formula & space group & case & functional & remark & result \\
\hline
[Fe(NH3)5(H2O)]³⁺ dissolved in water & - & octahedral, doublet & B3LYP-D4/C-PCM with no outer waters & - & shortest bond length from Fe to ammonia 1.979 Å; longest bond length from Fe to ammonia 2.008 Å; bond length from Fe to water 1.983 Å \\
amorphous InGaZnO4 (cooled at 270 K/ps) & - & O atom (neighbours Ga at 1.89 Å (which has 4 O), Ga at 1.91 Å (4 O), Ga at 1.98 Å (4 O); 1.68 Å from the defect) at an O vacancy (charge +2; the missing O was bonded to 1 In and 2 Ga; nearest metals Ga at 1.6 Å, Ga at 2.1 Å, In at 2.3 Å, In at 3.3 Å and Zn at 3.6 Å) & LAK on r²SCAN geometries & such values missed their lab check; a learned potential made the glass; includes a lasting rearrangement of the glass & quadrupole coupling C_Q of ¹⁷O 5.87 MHz; field-gradient asymmetry η 0.49 \\
amorphous In-Ga oxide (In:Ga = 1:5) & - & Ga atom (bonded to 4 O; 2.35 Å from the defect) at an O vacancy holding one H (charge +1; as H on metal; the missing O was bonded to 3 Ga; nearest metals Ga at 2.0 Å, Ga at 2.2 Å, Ga at 2.7 Å, Ga at 3.0 Å and Ga at 3.3 Å) & HSE06 on r²SCAN geometries & such values missed their lab check; a learned potential made the glass; includes a lasting rearrangement of the glass & quadrupole coupling C_Q of ⁷¹Ga 20.5 MHz \\
one Ni atom on a free-standing h-BN sheet, one layer thick, with a 21.8° grain boundary built from 5-7 dislocation cores with B-B bonds & - & - & rev-vdW-DF2 on r²SCAN+rVV10 geometries & the same calculation in r2SCAN+rVV10 missed its lab check & binding energy (at its deepest site, against the free atom, positive if bound) 1.96 eV; energy relative to the free atom (at the transition state for passing through) -0.33 eV; energy relative to an adatom on the pristine sheet (at its deepest site) -0.85 eV; energy relative to an adatom on the pristine sheet (at the transition state for passing through) 0.78 eV \\
dissociative (e,2e) ionization of gas-phase TiCl4(AsH3) to AsH3⁺ and neutral TiCl4 & - & - & B2GP-PLYP-D3(BJ)//ωB97X-D3(BJ) & not checked against measurements & thermochemical threshold energy at 0 K 9.81 eV \\
the aqueous equilibrium [WO4]²⁻ + C6H6O2 ⇌ [WO3(C6H4O2)(H2O)]²⁻ & - & ligand, in any protonation state: catecholate & ωB97M-V/C-PCM//B3LYP-D4 with no outer waters & not checked against measurements, and ωB97M-V/SMD's mean absolute error on binding constants is 8.1 log units & log10 of the equilibrium constant at 25 °C 3.5 \\
gaseous Co(OSi(NH2)3)Cp & - & - & PW6B95-D3(BJ)//ωB97X-D3(BJ) & a ground state's spin is unsure & energy of the doublet relative to the quartet 9.4 kJ/mol \\
Cl/NH-terminated β-Si3N4(0001) (6.0 Cl/nm², 6.0 NH/nm²) & - & etch step (*N)2(*NH)SiCl + HCl(g) → (*N)2SiCl2···*NH2 (HCl adding across the Si-N back bond (to *NH)), 1.50 nm² cell & HSE06-D3(BJ)//r²SCAN+rVV10 & one edge is a state of the slab's back & computed gap of the thin slab with its surface states (before the step) 4.97 eV; highest occupied level of the slab (before the step, relative to vacuum) -7.06 eV; lowest unoccupied level of the slab (before the step, relative to vacuum) -2.09 eV; computed gap of the thin slab with its surface states (at the transition state) 4.36 eV; computed gap of the thin slab with its surface states (with the products adsorbed) 4.86 eV \\
porous OSG (SiCOH) network of composition Si27C18O45H54 with three Si atoms for every two methyl groups & - & one Xe atom, at one cell's lowest site, centred 2.95 Å from the nearest atom of the undisturbed glass, closest contact Xe to H 3.23 Å & r²SCAN on r²SCAN+rVV10 geometries & not checked against measurements; the glass is a bond-switching model & solution energy (from the free gas, negative if bound) -0.06 eV \\
SrPt3Al2 intermetallic & P6/mmm & - & r2SCAN & not checked against measurements; the lattice has imaginary phonons at 295 K in one or more functionals & share of the projected density of states at the Fermi level (Sr s orbitals) 2 %; share of the projected density of states at the Fermi level (Sr p orbitals) 1 %; share of the projected density of states at the Fermi level (Sr d orbitals) 6 %; share of the projected density of states at the Fermi level (Pt s orbitals) 10 %; share of the projected density of states at the Fermi level (Pt p orbitals) 11 %; share of the projected density of states at the Fermi level (Pt d orbitals) 26 % \\
Sc(CH3CH(CH2)CH3)Br2 on Al/Sc-terminated Al3Sc(111) & - & - & optB88-vdW//rev-vdW-DF2 & the same calculation in rev-vdW-DF2 missed its lab check & formation energy (against Sc(s), HBr(g), CH4(g) and H2(g)) -3.46 eV \\
aqueous half-reaction [Ce(HO2)(H2O)7]³⁺ + e⁻ ⇌ [Ce(HO2)(H2O)6]²⁺ + H2O & - & ligand, in any protonation state: peroxide & LC-ωPBE-D3(BJ)/SMD//B3LYP-D4 with no outer waters and a literature proton hydration energy & the same calculation in ωB97M-V/SMD missed its lab check; the method's mean absolute error on like measurements is 0.44 V & standard reduction potential vs SHE 2.16 V \\
dissociative ionization of gaseous MoCl2(CO)3 to MoCl2(CO)2⁺ + CO + 2e⁻ by electron impact & - & - & ωB97M-V//ωB97X-D3(BJ) & not checked against measurements; far from the other functionals; a ground state's spin is unsure & thermochemical threshold energy at 0 K 9.06 eV \\
amorphous SiO2 (densified) & - & one Ne atom, at one cell's lowest site, centred 2.8 Å from the nearest atom of the undisturbed glass, closest contact Ne to O 2.83 Å & rev-vdW-DF2 on r²SCAN+rVV10 geometries & not checked against measurements; the glass is a bond-switching model & solution energy (from the free gas, negative if bound) -0.07 eV \\
gallium nitride GaN & P63mc & wurtzite structure, in compression along [2-1-10], other stresses relaxed & RPBE & - & true compressive stress (at 12% compressive strain) 40.9 GPa; true compressive stress (at 14% compressive strain) 50.6 GPa \\
amorphous HfO2 surface bearing 6.7 OH groups per nm² & - & reaction O-H* + Hf(NMe2)4 → O-Hf(NMe2)3* + HNMe2 (Hf(NMe2)4 = tetrakis(dimethylamido)hafnium) at a full inhibitor layer of 1,2,4-triazole (bound by triazole + OH* → C2H2N3* + H2O; 4.2 per nm²), 1.19 nm² cell & r²SCAN+rVV10 & one patch of a glass that a learned potential made & reacting H-N distance at the transition state 1.48 Å; reacting Hf-O distance at the transition state 4.58 Å; reacting O-H distance at the transition state 1.15 Å; reacting Hf-N distance at the transition state 2.29 Å \\
amorphous In-Ga-Zn-O (In:Ga:Zn = 2:2:1) & - & O atom (bonded to 1 In, 1 Ga and 1 Zn at 1.82 to 2.13 Å), defect-free, quenched sample 2 & r²SCAN with semicore states & such values missed their lab check; a learned potential made the glass & quadrupole coupling C_Q of ¹⁷O 5.33 MHz \\
FeSi-type RuSi & P213 & interstitial carbon (C_i) & r²SCAN with HSE06 band edges & an unsure finite-size correction; a lower state may be missing; spin-orbit coupling matters here, and is left out; this method missed its lab check & transition level above valence band (+2/0) 0.32 eV; transition level below conduction band (+2/0) 0.42 eV \\
BF(OH)2(aq) + H2O = BF(OH)3⁻ + H⁺ & - & - & PBE0-D3(BJ)/SMD//B3LYP-D4 with no outer waters and a literature proton hydration energy & the same calculation in ωB97M-V/SMD missed its lab check; the method's mean absolute error on like measurements is 4.1 log units & pKa at 25 °C 7.6 \\
RhZn & Pm-3m & r2SCAN structure & r²SCAN + Boltzmann transport with a constant mean free path & not checked against measurements & transverse orbital magnetoresistance Δρ/ρ (averaged over three axes, with field times mean free path at 100 T nm) 0.19 %; transverse orbital magnetoresistance Δρ/ρ (averaged over three axes, with field times mean free path at 1000 T nm) 8.7 %; longitudinal orbital magnetoresistance Δρ/ρ (averaged over three axes, with field times mean free path at 100 T nm) 0.071 %; longitudinal orbital magnetoresistance Δρ/ρ (averaged over three axes, with field times mean free path at 1000 T nm) 1.9 % \\
interstitial O in a TiN(001)/a-HfO2/TiN(001) stack & - & 6.3 Å from the electrode's outer plane at interface 1, in the amorphous HfO2, 8.6×10¹³ per cm² & HSE06 & one site in one model & charge state at the electrode's Fermi level -2 e; number of Bader electrons that the electrode gains from the defect -0.90; length of the O atom's shortest bond, to Hf 2 Å; Bader charge of the O atom -1.34 e \\
single Co adatom on free-standing pristine monolayer 1H-WSe2 under 2% biaxial tensile strain & - & at the transition state for passing through & r²SCAN+rVV10 & - & deformation energy of the sheet 2.97 eV \\
gas-phase dissociative electron attachment e⁻ + Hf(SiH3)(OMe)3 → Hf(SiH3)(OMe)2 + OCH3⁻ & - & - & r²SCAN-D4//ωB97X-D3(BJ) & not checked against measurements & thermochemical threshold energy at 0 K 3.85 eV \\
amorphous In-Zn mixed oxide with a molar In-to-Zn ratio of 1:3 & - & Zn atom (neighbours O at 1.89, 1.93, 1.95 and 1.95 Å; nearest metal Zn at 2.73 Å; 4.03 Å from the defect) at interstitial H (charge 0; as H on metal; nearest metals Zn at 1.7 Å, Zn at 2.0 Å, Zn at 2.2 Å, Zn at 2.7 Å and Zn at 2.8 Å) & LAK on r²SCAN geometries & a learned potential made the glass; the structure isn't a minimum in HSE06; this form is never the stable one in HSE06 & net s spin on the atom (in its PAW sphere) 0.001 electrons; net p spin on the atom (in its PAW sphere) 0.004 electrons; net d spin on the atom (in its PAW sphere) 0.008 electrons \\